Calculated properties

When gaseous Si(CF3)Cl (name: chloro(trifluoromethyl)silicon) is calculated with r2SCAN-D4//ωB97X-D3(BJ) (remark: this method's mean absolute error is over its lab check's limit), the EA (adiabatic) is 1.95 eV.